DFT results

## Mg4S3Te in P3m1
PBEsol+D3 results
atomic volume: 24.8 Å³/atom

## defect chalcopyrite HgAl2Te4
PBEsol results
E_f: -0.33 eV atom⁻¹

## NiCuZn2 in Pmmm
PBE results
remark: without LO-TO splitting
highest optical phonon frequency at Γ: 229 1/cm

## InGa3Se4 in P3m1
PBE+D3(BJ) results
softest optical mode frequency at q = 0 (negative if unstable): 18.44 1/cm

## LiSnC3 in P4mm, on the lattice of LiSnO3
PBEsol results
density of states within about 0.2 eV of the Fermi energy: 0.318 states/eV per atom

## Ag5Cl3I2 in Immm, (001) biaxial strain, ε = +1%
PET-OMat-S (machine-learned potential) results
atomic volume: 25.0 Å³/atom

## PbCd3S4 in R3m
PBE results
E_f: -0.55 eV atom⁻¹

## C15 GdNi2
PET-OMat-S (machine-learned potential) results
atomic volume: 15.4 Å³/atom

## MgZn3O4 in P3m1, +1% biaxial strain in the (0001) plane
PBEsol results
strain energy per atom: 1.252 meV per atom
avg. in-plane stress (+ = tension): 2.005 GPa

## Mn3Zn2In in P4/mmm
PBE results
atomic volume: 14.9 Å³/atom

## Ta5N6 in P63/mcm, ε_biax = +2% in the (0001) plane, all other strains zero
PET-MAD-S 1.6 (machine-learned potential) results
strain energy per atom: 16.70 meV per atom
avg. in-plane stress (+ = tension): 11.50 GPa

## SiAs2 in Pa-3, fixed SiP2 cell
PBEsol results
average nearest-neighbor distance: 2.359 Å
average distance from the As site to its 4 nearest neighbors: 2.366 Å